Computed values

DFT-HSE06 predicts that rhombohedral CaIn2SnBr6 (#146) has a computed VBM–CBM gap of 3.46 eV.

DFT-HSE06 predicts that monoclinic Cs2LiCu2Br6 (#12) has a computed VBM–CBM gap of 0.00 eV.

r2SCAN+U+rVV10 predicts that triclinic KCaCo2Cl8 (#2) has a computed VBM–CBM gap of 0.14 eV.

DFT-HSE06 gives orthorhombic CsMgInF6 (#74) a computed VBM–CBM gap of 6.94 eV.